| Compound | Space group | Method | Remark | Energy liberated by reaction with solid H2O [eV per molecule] |
|---|---|---|---|---|
| Magnéli phase V4O7 | - | r2SCAN+U | - | 0.38 |
| Y2Cr2O7 | I4_1/a | r2SCAN+U | the crystal is unstable | 0.17 |
| Cr2SiO4 | Fddd | r2SCAN+U | the crystal is unstable | 1.30 |